Computed values

| formula | space group | theory | result |
|---|---|---|---|
| AuY6Te2 | Pnma, No. 62 | r2SCAN+rVV10 | nearest neighbours (Y–Au) 2.98 Å; nearest neighbours (Y–Te) 3.07 Å |
| FeNiSe2 | P-4m2, No. 115 | r2SCAN+rVV10 | mean Bader charge (Ni) 0.26 e; mean Bader charge (Fe) 0.85 e; mean Bader charge (Se) -0.56 e |
| AgK2AsO4 | I-4, No. 82 | r2SCAN meta-GGA | electron mass (in the ab plane) 0.45 m_e; electron mass (along c) 0.48 m_e |
| LaPd2Cu | Pnma | r2SCAN meta-GGA | unscreened plasma energy of free electrons 2.80 eV; least unscreened plasma energy over polarisations 2.48 eV; lowest plasmon 9.14 eV; sunlight absorbed by an opaque piece 46 %; daylight through a 10 nm film 25 %; width of hyperbolic range 0.00 eV |
| ordered Hf0.25Zr0.75Si | Pm, No. 6 | r2SCAN meta-GGA | nearest neighbours (Si–Si) 2.46 Å; nearest neighbours (Hf–Si) 2.72 Å; nearest neighbours (Zr–Si) 2.72 Å |
| SnAgCa3 | Cmcm, No. 63 | r2SCAN meta-GGA | absorption of a small sphere in water (400 to 700 nm) 32 μm²/μm³; absorption of a small sphere in water (700 to 1350 nm) 5.9 μm²/μm³ |
| ZnNiMgSc | F-43m, No. 216 | r2SCAN meta-GGA | interband ε2 (0.5 eV) 103; interband ε2 (0.75 eV) 50; interband ε2 (1 eV) 19; interband ε2 (1.25 eV) 10; interband ε2 (1.5 eV) 8.8; interband ε2 (2 eV) 9.6 |
| Sr4ZrN4 | P-1 | HSE06 hybrid DFT | calculated least direct gap 1.88 eV; calculated band gap with spin-orbit coupling 1.76 eV |